Simulation summary

r2SCAN predicts that Ta4C2AsP (P-6m2) (remark: metallic, and in good metals electrons carry most of the heat) has a B/G ratio of 1.66, a longitudinal sound velocity of 5.84 km s⁻¹, a shear sound velocity of 3.37 km s⁻¹, an average acoustic velocity of 3.74 km s⁻¹, a Debye characteristic temperature of 464 K and a κ$_{min}$ of 1.2 W m-1 K-1.

r2SCAN predicts that CdMgYbP$_{2}$ (#156) has an E(VB) − E(VB−1) of 0.00 eV.

r2SCAN with spin–orbit coupling predicts that C32H34Cl4O6W2 (P-1) has a band gap E$_{g}$ including spin-orbit coupling (r2SCAN) of 2.34 eV.

r2SCAN predicts that SrCaTi2O6 (Pmc21) has a magnitude of C$_{Q}$(Ca) of 1.28 MHz, a max. NQR freq. (Ca) of 0.273 MHz, a principal component of the electric field gradient at the titanium site of 0.54 ×10²¹ V/m², a titanium electric field gradient (EFG) asymmetry parameter of 0.15, a magnitude of C$_{Q}$(Ti) of 3.24 MHz and a max. NQR freq. (Ti) of 0.694 MHz.

r2SCAN gives AuNb$_{2}$ (#129) a stiffness coefficient c$_{11}$ of 252 GPa, a stiffness coefficient c$_{12}$ of 163 GPa, a stiffness coefficient c$_{13}$ of 145 GPa, a stiffness coefficient c$_{33}$ of 274 GPa, a stiffness coefficient c$_{44}$ of 21.8 GPa and a stiffness coefficient c$_{66}$ of 64.0 GPa.

r2SCAN predicts that Ni4Pt3 (I4/mmm) has a K$_{0}$ of 234 GPa.

r2SCAN+rVV10 gives BiInBa$_{2}$As (#11) a calculated energy band gap of 0.00 eV.

r2SCAN predicts that AlIr$_{5}$Sc$_{2}$B$_{2}$ (#127) has a plasma energy ħω_p of 1.12 eV, an rms electron group velocity at E$_{F}$ of 2.77 ×10⁵ m/s, a figure of merit ρ$_{0λ}$ of 130 ×10⁻¹⁶ Ω m², a ħω_p,min of 0.62 eV, a maximum plasma frequency of 1.73 eV and a ρλ product along the best axis of 59.7 ×10⁻¹⁶ Ω m².

r2SCAN+U+rVV10 predicts that Co(BF$_{4}$)$_{2}$ (cobalt(II) tetrafluoroborate) (#15) has a 3d orbital population per Co atom (occupied states) of 7.1, a band center ε_3d − E$_{VBM}$ of occupied Co states of -2.00 eV, a 2p orbital population per B atom (occupied states) of 0.8, a band center ε_2p − E$_{VBM}$ of occupied B states of -5.89 eV, a 2p orbital population per F atom (occupied states) of 5.5 and a band center ε_2p − E$_{VBM}$ of occupied F states of -3.69 eV.

r2SCAN+rVV10 predicts that Cs$_{2}$S$_{2}$ (dicesium disulfide) (#92) has a distance to the convex hull of 12 meV/atom, an E$_{coh}$ per atom of 3.08 eV/atom and a density ρ of 3.33 g/cm³. Experiment gives Cs2S2 (Immm) a density of 3.83 g/cm³.

r2SCAN predicts that AuSc$_{3}$C (#140) has a mean Bader basin volume V$_{Bader}$ of Sc of 11.3 Å^3, a mean Bader basin volume V$_{Bader}$ of Au of 37.6 Å^3 and a mean Bader basin volume V$_{Bader}$ of C of 17.8 Å^3.

r2SCAN gives Al$_{8}$Pd$_{3}$Ca$_{3}$ (#12) a DOS at the Fermi level of 0.25 per eV per atom.

r2SCAN+rVV10 predicts that La$_{6}$SiTe$_{5}$ (#12) has a principal component of the electric field gradient at the silicon site of 0.11 ×10²¹ V/m² and a silicon electric field gradient (EFG) asymmetry parameter of 0.62.

r2SCAN gives Cu$_{3}$Si (tricopper silicide) (#65) a L* of 87, a colour parameter a* of -1, a b* value of 2 and a CIELAB chroma of 3.

r2SCAN gives Ga$_{2}$Pt$_{2}$MgLa (#164) an unscreened Drude plasma energy of 5.13 eV, a minimum principal-axis bare plasma energy ħω_p,min of 3.03 eV, a lowest bulk plasmon energy of 13.75 eV, a localised surface plasmon Q factor (−ε$_{1}$/ε$_{2}$) for 633 nm light of 0.39, a fraction of incident sunlight absorbed by an opaque specimen of 39 % and a daylight transmittance of a 10 nm film of 40 %.

HSE06 gives Ag6Cu3F14 (P3) a calculated bandgap E$_{g}$ for a single spin orientation of 3.76 eV.